protonolysis channel of the gas-phase ReCl5 + HN(CH3)2 reaction leading to Re(N(CH3)2)Cl4 + HCl | transition-state theory with Eckart tunneling on r2SCAN-D4//ωB97X-D3(BJ) (remark: the same calculation in ωB97M-V missed its lab check on rates; strong spin-orbit coupling is left out) | common logarithm of the high-pressure limiting rate coefficient in cm³ molecule⁻¹ s⁻¹ at 100 °C: -14.5 | common logarithm of the high-pressure limiting rate coefficient in cm³ molecule⁻¹ s⁻¹ at 200 °C: -14.5 | common logarithm of the high-pressure limiting rate coefficient in cm³ molecule⁻¹ s⁻¹ at 300 °C: -14.4 | common logarithm of the high-pressure limiting rate coefficient in cm³ molecule⁻¹ s⁻¹ at 400 °C: -14.3
aqueous cleavage of the Ge-Si bond of Ge(OH)2-Si on an edge of a ten-atom cage cut from silicon and capped with H, as on a (100) face, with Si elsewhere (a cluster model of SiGe) by water, 3 further explicit waters, in pure water, direct path with no adduct | ωB97M-V/SMD//B3LYP-D4 (remark: this method missed its lab check; no saddle was found, so a constrained structure stands in for it) | free energy of activation for the first step (Ge–O bond formation with Ge–Si bond scission and H transfer) measured from the separated reactants at 25 °C: 130.7 kJ/mol